[PET-MAD-S 1.6 (machine-learned potential)] Zr3Ta5Si8 (zirconium tantalum silicide) (Pm) (remark: without LO-TO splitting): highest Γ-point phonon frequency = 470 cm⁻¹
[GW (G0W0 from PBEsol)] MgHg2Be2Se5 (I-4m2): calculated min. direct gap = 1.579 eV
[rev-vdW-DF2] S4 Se2 Ti1 Zr2 (P3m1), +1% axial strain in the [11-20] direction (remark: doubtful: the gap is so narrow that the bands may be crossed or inverted): calculated E_gap = 0.02 eV
[DFT-PBEsol] intermetallic Ni4Cu5 (I4/mmm): net magnetic moment μ = 0.05 μB/atom
[EAM (force field)] Ta2W3Ti2 (R-3m) (remark: without LO-TO splitting): highest Γ-point phonon frequency = 255 cm⁻¹
[MACE-MPA-0 (machine-learned potential)] Hf2TaVGe2 (Immm): lowest zone-centre optic mode frequency (negative when imaginary) = 85.59 cm⁻¹
[DFT (r2SCAN)] KSbF6 (R-3), on the lattice of KUF6: calculated E_gap = 5.95 eV
[OFR2] CaFeBi2O6 (calcium iron bismuth oxide) (R3): net magnetic moment μ = 0.20 μB/atom